Q: What does HSE06 give for Rb<sub>3</sub>CrH<sub>6</sub> (space group Fm-3m, No. 225)?
A: The volume is 17.4 Å³/atom.

Task: estimate the PET-MAD-S 1.6+D3(BJ) (machine-learned potential) result for C<sub>4</sub>H<sub>4</sub>BI<sub>3</sub>N<sub>2</sub> (space group P-1, No. 2).
Answer: lowest optical phonon at the zone centre (negative if imaginary) 30.98 cm⁻¹

Task: estimate the PET-OMAD-S (machine-learned potential) result for Au7Al (space group I4/mmm).
Answer: volume 16.7 Å³/atom

Task: estimate the WC result for TlBiSTe (space group R3m, No. 160).
Answer: volume 29.7 Å³/atom

Q: What does SCAN+rVV10 give for ZrCoZn5 (space group P4/mmm) (-1.6% biaxial strain in the (001) plane)?
A: The density of states within about 0.2 eV of the Fermi level is 0.663 states/eV per atom.

Q: What does SevenNet-l3i5 (machine-learned potential) give for Ca6IrO (space group P-31m) (remark: without LO-TO splitting)?
A: The top optical phonon is 302 cm-1.

Q: What does GGA-PBEsol give for B<sub>2</sub>AsSb (space group R3m, No. 160)?
A: The computed band gap is 0.56 eV.

Q: What does GGA-PBEsol give for Ga2Sc3N5 (space group C2/m) (+3% biaxial strain in the (010) plane, other dimensions held) (remark: doubtful: two programs disagree under PBEsol)?
A: The energy relative to the unstrained cell is 26.47 meV/atom.